Calculated properties

Within hybrid DFT (HSE06), interstitial O in a stack of orthorhombic Hf0.5Zr0.5O2 between TiN(111) electrodes (interface 2, 1.2 Å from the electrode's surface plane, 6.3×10¹³ /cm²) (remark: one site in one model; the oxide holds a little charge at the Fermi level; run without spin; only its sign was checked against measurements) is found to have an electron Schottky barrier shift (positive if the effective work function rises) of -0.01 eV.

Within optB88-vdW on rev-vdW-DF2 geometries, an ordered monolayer of the thiol C2H6S (R-SH → RS* + ½ H2, R = ethyl) on clean Ru(0001) single-crystal surface (5.29 molecules/nm², 1 per cell) (remark: not checked against measurements; noisy by about 0.05 eV) is found to have a bare-substrate work function of 5.32 eV.

Within r2SCAN ΔSCF on r2SCAN+rVV10 geometries, a C atom (in C4H15HfN4; bonded to 3 H and N; one of 4 alike) of the adsorbed product of the step N-Hf(NMe2)3* + N2H4 → N-Hf(NMe2)2(NHNH2)* + HNMe2 (earlier: Hf(NMe2)4 binds at N-H and loses NMe2 as HNMe2) on β-Si3N4(0001) with 6.0 NH2 and 6.0 NH per nm² (coverage 0.67 per nm²) (remark: not checked against measurements; the product may have lower forms) is found to have a core-level shift (CLS) of C 1s referenced to the C atom with 3 H and one N as nearest neighbors in an isolated Hf(NMe2)4 molecule of -1.76 eV, a ΔBE_initial(C 1s) relative to C bound to 3 H and N in gas-phase TDMAHf of -0.85 eV and a core-hole screening contribution to the C 1s core-level shift with respect to C bound to 3 H and N in gas-phase TDMAH of -0.91 eV.

a layer of adsorbed SiH3 on Si-terminated TiSi(210) (lattice parameters b < c < a) (supercell area of 0.97 nm²) was studied in r2SCAN+rVV10//rev-vdW-DF2 (remark: not checked against measurements), where its adlayer formation energy per adsorbate at 8.2/nm², with gaseous SiH4 and H2 as reference states equals -0.44 eV.

An In atom (bonded to 6 O; to 5 O without the defect; 3.92 Å from the defect) at an O vacancy (charge +2; the missing O was bonded to 2 Ga and 1 Zn; nearest metals Ga at 1.9 Å, Zn at 1.9 Å, Ga at 2.0 Å, Zn at 3.2 Å and Zn at 3.3 Å) in amorphous phase of InGaZnO4 (3 K/ps quench) was studied in DFT (r2SCAN) (remark: not checked against measurements; a learned potential made the glass; without the cell's charged background, about 0.2 eV higher per unit of positive charge; with the core hole its sign may differ), where its initial-state In 1s core-level binding energy shift relative to the In average in the defect-free film equals 0.30 eV and its In 1s binding energy shift without final-state effects, relative to the same atom in the absence of the defect equals -0.24 eV.

solid Ga(py)Br3 (molecular solid, P21/c, 4 f.u. per primitive cell) was studied in r2SCAN-D4//rev-vdW-DF2 (remark: the same calculation in rev-vdW-DF2 missed its lab check on differences between like compounds), where its static-lattice sublimation energy equals 109.8 kJ mol⁻¹, its Δ_subH at 298 K (approximated by static Δ_subE − 2RT) equals 104.8 kJ mol⁻¹ and its D4 contribution to ΔE_sub (static) equals 50.1 kJ mol⁻¹.

Within PBE0-D3(BJ)//ωB97X-D3(BJ), Au(PF3)(g) + e⁻ → Au(g) + PF3⁻(g) (remark: not checked against measurements) is found to have a minimum energy thermochemically required for the reaction at 0 K of 1.02 eV.

Within ωB97M(2)//PBE0-D3(BJ), the gas-phase reaction Te(SiMe3)2 + NH3 → Te(SiMe3)(NH2) + SiHMe3 (remark: not checked against measurements) is found to have a ΔH_rxn at 298 K of 135.0 kJ mol⁻¹.

The reaction H(g) → H(surface) on H-covered Al(100) at a coverage of 25.1 H atoms/nm², starting from the clean surface (1.27 nm² supercell) was studied in rev-vdW-DF2//r2SCAN+rVV10 (remark: r2SCAN+rVV10 missed its lab check; a rebuilt layer, which a real surface needn't reach), where its coverage-averaged reaction energy, 0 → this coverage equals -2.41 eV.

Within ωB97M(2) with measured sublimation enthalpies, the reaction Mo((CH3)3CN)2(N(CH3)2)2(g) + 8 H2O(g) → Mo(s) + 2 CH3C(CH2)CH3(g) + 4 CO2(g) + 15 H2(g) + 2 N2(g) (remark: the same calculation in ωB97M-V missed its lab check) is found to have a ΔH(298 K) of reaction of 4.66 eV.

the reaction Al(CH3)3F* → Al(CH3)3* + F* on Al-terminated RuAl(100) precovered with 16.7 F per nm² (1.07 nm² cell) was studied in harmonic transition-state theory on r2SCAN+rVV10//rev-vdW-DF2 (remark: the same calculation in rev-vdW-DF2 missed its lab check on clean surfaces' barriers; the surface itself rearranges; an adsorbed state may be short-lived; the barrier may be far too high, as the path may not begin at the reactant's lowest pose; the saddle has no imaginary mode on a rigid slab; the layer rearranges into a higher form than its reference, and a lower one may exist; the search may have missed a lower arrangement of the layer), where its log10(k_f/s⁻¹) at 200 °C equals 5.0, its log10(k_f/s⁻¹) at 300 °C equals 6.2, its log10(k_f/s⁻¹) at 400 °C equals 7.1 and its 300 °C reverse rate constant per site at unit coverages, log10(k/s⁻¹) equals 6.3.

Within HSE06 on r2SCAN geometries, an O atom (bonded to 1 In and 3 Zn at 1.94 to 2.13 Å) in non-crystalline In–Ga–Zn oxide with [In]:[Ga]:[Zn] = 1:3:6 (quenched structure 1, no defects) (remark: such values missed their lab check; a learned potential made the glass) is found to have a ¹⁷O quadrupole coupling C_Q (eQV_zz/h) of -2.07 MHz.

Within r2SCAN+rVV10, the band of the wag of SiH2 bonded to two Si (one mode per cell) at the reacting site before the step SiH2* → Si* + H2(g) (bridging the two atoms of one dimer (Si and Si)) on otherwise clean Si(001)-(2×1) surface (2.4 nm² surface cell) (remark: not checked against measurements; this method's intensities are noisy on Si and Ge, and weak ones by twofold or more) is found to have an IR intensity per cell with the field normal to the surface of 0.1 km/mol.

Within transition-state theory on rev-vdW-DF2//r2SCAN+rVV10, the reaction F* + HfCl4 → Cl* + HfFCl3 on Al2O3 (amorphous, 7.2 surface F per nm²) (1.11 nm² surface unit cell, gas-phase pressure of 10 Pa) (remark: not checked against measurements; one patch of a glass that a learned potential made; other bonds change too; the slab has a lower form; with estimated vibrations) is found to have an E_A (Arrhenius) for volatile product desorption at 250 °C of 1.21 eV and a log10(k_des/s⁻¹) of the gaseous product at 250 °C of 6.7.

Within ωB97M-V//ωB97X-D3(BJ), the gas-phase dissociative ionization e⁻ + GeCl2(NMe2)2 → GeCl(NMe2)2 + Cl⁺ + 2 e⁻ (remark: not checked against measurements) is found to have a minimum energy thermochemically required for the reaction at 0 K of 17.07 eV.

Within CCSD(T) with measured sublimation enthalpies, the reaction IrF6(g) + 2 NH3(g) → Ir(s) + N2(g) + 6 HF(g) is found to have a ΔH(298 K) of reaction of -6.92 eV.